Simulation summary

Compound, Space group, lab value, Functional, Calculated band gap Eg [eV]
Cl6CrTlY, No. 5, -, r²SCAN+U+rVV10, 1.62
AsCs3S11Ta2, No. 14, -, r²SCAN+rVV10, 2.05
AgC3O2N4H3, No. 2, -, HSE06, 4.69
La4N2Te3, Pnma, -, HSE06, 1.44
Rb3PaPu2Te6, C2/m, -, HSE06, 0.46
Se6Tl2Y2Zr, No. 12, -, HSE06, 1.52
C15 Laves phase BaRh2, -, "band gap = 0 eV (C15, a metal, no gap)", r2SCAN, 0.00
platinum(IV) sulfide, No. 166, PtS2 (P-3m1): band gap = 0.95 eV (layer-type structure), GW (G0W0@r²SCAN), 2.12
Cl6HgLiU, No. 149, -, HSE06, 1.59
Au2S4Sr, No. 88, -, HSE06, 1.57
AmCO5Rb, No. 194, -, HSE06, 2.38
AgLi2Sb, No. 216, -, r2SCAN, 0.66